DFT results

r2SCAN+rVV10 gives a single Al atom adsorbed on Ti(0001) at a biaxial strain of −1.5% (remark: not checked against measurements) a lowest hopping diffusion barrier of 0.086 eV. rev-vdW-DF2 gives Ru substituting for Si at the coincidence interface of C54 TiSi2(001) with two sheets of graphene (one solute atom per 0.59 nm², matched at 1:4 surface cells, rotated by 0.1°, graphene strained by -2.8% and -3.4%, with a the shortest axis and c the longest) (remark: not checked against measurements; an idealized interface, with no sites tried inside the graphene) a lowest segregation energy, referenced to a substitutional site in bulk TiSi2 (negative values favour segregation) of -2.31 eV. DD-PBE0 on HSE06 geometries predicts that a Cd(Si) center in beta-trisilicon tetranitride (charge -1, spin 1/2, about Cs symmetry, nucleus: Si with 4 N at 1.72 to 1.73 Å, 1.73 Å from the atom with the most spin, the lower in isotropic coupling's size of 2 such) has a spin density integrated over the atom's Voronoi cell of 0.008 electrons. r2SCAN+rVV10 gives a surface Al atom (bonded to 3 O, and to Cl of the adsorbate; 1.7 Å below the adsorbate-free surface's top heavy atom) beside reacted SiH2Cl2 (split into ClH3OSi (with OH from the slab, with no bond to the surface) and Cl (on Al)) on hydroxylated α-Al2O3(0001) surface with 5.1 terminal and 5.1 bridging OH groups per nm² (adsorbed at an areal density of 0.73/nm²) (remark: other products may be lower) a shortest Al–O bond of 1.72 Å, a maximum Al–O bond length of 1.82 Å and a surface–adsorbate Al–Cl bond length of 2.14 Å.